Crystal & Space group & System & Theory & Remark & Result \\
\hline
Ti₄RuAg intermetallic & P4/mmm, tetragonal & (110) slab, 4.2 Å film & DFT (r2SCAN) & - & electronic density of states near the Fermi level (within about 0.2 eV) 1.341 states/eV per atom \\
Ti3Mo5 & C2/m & - & DFT (r2SCAN) & - & electronic density of states near the Fermi level (within about 0.2 eV) 1.009 states/eV per atom \\
Hf₄MoPd₃ intermetallic & P4/mmm, tetragonal & (110) slab, 9.2 Å film & hybrid DFT (HSE06) & - & electronic density of states near the Fermi level (within about 0.2 eV) 0.626 states/eV per atom \\
CaZnSi & P63/mmc & (11-20) surface, 6.3 Å film & r2SCAN+rVV10 & - & electronic density of states near the Fermi level (within about 0.2 eV) 0.465 states/eV per atom \\
Zr₅Zn₄Ga intermetallic & P4/mmm, tetragonal & (110) slab, 4.4 Å film & hybrid DFT (HSE06) & - & electronic density of states near the Fermi level (within about 0.2 eV) 0.719 states/eV per atom \\
barium copper bismuth arsenide BaCuBiAs & P4/nmm, tetragonal & (100) slab, 6.5 Å film & DFT (r2SCAN) & doubtful & electronic density of states near the Fermi level (within about 0.2 eV) 0.723 states/eV per atom \\
hafnium tantalum carbide HfTa₂C₂ & Immm, orthorhombic & (010) slab, 4.3 Å film & r2SCAN+D3(BJ)+SOC & - & electronic density of states near the Fermi level (within about 0.2 eV) 0.519 states/eV per atom \\
Hf₃Pd₂NiGaAl₂ & - & (010)-cut slab, about 12 Å thick ({10-10} on the underlying hexagonal axes), with Cu for the outermost Pd & DFT (r2SCAN) & - & electronic density of states near the Fermi level (within about 0.2 eV) 0.590 states/eV per atom \\
calcium yttrium zirconium nitride CaY₃Zr₂N₆ & C2/m, monoclinic & (100) slab, 7.1 Å film & hybrid DFT (HSE06) & - & electronic density of states near the Fermi level (within about 0.2 eV) 0.146 states/eV per atom \\
manganese monogermanide & P6/mmm, hexagonal & (101̄0) slab, 15.9 Å film & DFT (PBEsol) & - & electronic density of states near the Fermi level (within about 0.2 eV) 0.546 states/eV per atom; spin polarisation of the electronic states near the Fermi level 2.50 %; largest single-site spin moment (m_max) 2.097 Bohr magnetons \\
platinum silicide PtSi₂ & Pnnm, orthorhombic & (110) slab, 12.3 Å film & DFT (LDA) & - & electronic density of states near the Fermi level (within about 0.2 eV) 0.294 states/eV per atom \\
SrPtAl2Si & I4mm & (100) surface, 6.3 Å film & SCAN+rVV10 & doubtful & electronic density of states near the Fermi level (within about 0.2 eV) 0.483 states/eV per atom \\
CrAl₁₂ intermetallic & Im3̄, cubic & (001) slab, 7.5 Å film & hybrid DFT (HSE06) & - & electronic density of states near the Fermi level (within about 0.2 eV) 0.316 states/eV per atom; largest single-site spin moment (m_max) 3.132 Bohr magnetons \\
TaV₂Mn₃ intermetallic & P4/mmm, tetragonal & (101) slab, 8.3 Å film & DFT (r2SCAN) & - & electronic density of states near the Fermi level (within about 0.2 eV) 0.788 states/eV per atom \\
indium tin antimonide InSnSb & P3m1, trigonal & (112̄0) slab, 10.7 Å film & rMS-RPBEl & - & electronic density of states near the Fermi level (within about 0.2 eV) 0.448 states/eV per atom \\
SrAu₃ intermetallic & R3̄m, rhombohedral & - & r2SCAN+SOC & - & electronic density of states near the Fermi level (within about 0.2 eV) 0.306 states/eV per atom; ⟨vF⟩ 8.022 10⁵ m/s \\